| formula | case | method | remark | result |
|---|---|---|---|---|
| crystalline IrMo on top of a-Al2O3, with 4.5 O/nm² at the interface | - | r²SCAN with HSE06 band edges | a learned potential made the glass; doubtful | hole injection barrier 3.257 eV |
| interface between a-Zr0.9Be0.1O1.9 and GaN | - | r²SCAN with hybrid band edges | a learned potential made the glass | hole tunneling barrier 1.001 eV |
| P4/mmm NbIr(110) on Fm-3m Cu(100) | - | r²SCAN+rVV10 | - | W_sep 3.98 J m⁻²; smallest cross-interface atomic separation 2.49 angstrom; ΔΦ (NbIr relative to Cu) 0.07 eV |
| Pm-3m ScPd3(110) on P-4m2 Si3Ge(112) [diamond structure (110)] | - | r²SCAN+rVV10 | this method failed a lab check: work of separation | W_sep 3.24 J m⁻² |
| Mn3Ga(001) (I4/mmm) covered by YbIn(100) (Pm-3m) | - | r²SCAN+rVV10 | - | W_sep 2.61 J m⁻²; smallest cross-interface atomic separation 2.81 angstrom; ΔΦ (YbIn relative to Mn3Ga) -0.10 eV |
| BP(111)B (F-43m) on top of SiC(111)A (F-43m), lattice match 4 | - | r²SCAN+rVV10 with dielectric-dependent hybrid r²SCAN band edges | not checked against measurements | valence-band edge of BP above that of SiC 1.39 eV; conduction-band edge of BP above that of SiC 0.79 eV |
| W(110)/Sr-terminated orthorhombic perovskite-type SrHfO3(101) stack | - | r²SCAN+rVV10 with HSE06 band edges | - | electron injection barrier 1.55 eV |
| SnSe2(0001) (P-3m1) covered by Cd2GeAs4(100) (Pnma) | - | r²SCAN+rVV10 | - | W_sep 0.50 J m⁻²; smallest cross-interface atomic separation 2.93 angstrom; interface dipole Δ -0.75 eV |
| YB2 on GaN(10-10) | - | r²SCAN with HSE06 band edges | this method failed its lab check | electron injection barrier 0.82 eV; hole injection barrier 2.33 eV |
| Bi3In on top of a-HfO2 | - | r2SCAN meta-GGA | a learned potential made the glass; this method failed a lab check: effective work function on HfO₂ | effective work function (EWF) 4.098 eV |
| InP(110) (F-43m) on top of ZnSiAs2(101) (I-42d) | - | r²SCAN+rVV10 with HSE06 band edges | - | valence-band edge of InP above that of ZnSiAs2 -0.27 eV; conduction-band edge of InP above that of ZnSiAs2 -0.58 eV |
| Er–In2AsP(110) interface | - | r²SCAN with HSE06 band edges | this method failed a lab check: a barrier's change between two contacts on one III–V crystal; this method failed a lab check: a barrier's change between two nitrides or other such compounds on Si or Ge; 4f levels left out | electron injection barrier -0.04 eV; hole injection barrier 0.79 eV |
| Ga in place of Si at the interface of CoSi2(111) on Si(111), type B | 1.95×10¹⁴ per cm² | r2SCAN meta-GGA | an idealized interface; this method failed its lab check | Schottky barrier height for electrons, φBn 0.58 eV; SBH for holes 0.20 eV |
| AgInSe2(110) (I-42d) on top of CuGaTe2(110) (I-42d) | - | HSE06 hybrid DFT | not checked against measurements | valence-band edge of AgInSe2 above that of CuGaTe2 -0.81 eV; conduction-band edge of AgInSe2 above that of CuGaTe2 -1.13 eV |
| Y5Si3–Si(111) interface, with Au segregation | - | r2SCAN meta-GGA | - | γ_int -0.08 J m⁻² |
| TaMoN–AlSb(001) interface | - | r2SCAN meta-GGA | - | γ_int 0.31 J m⁻² |